{"compound": "Ga2Al2As3Sb", "space_group": "R3m", "method": "DFT-PBEsol", "bulk modulus B [GPa]": 65}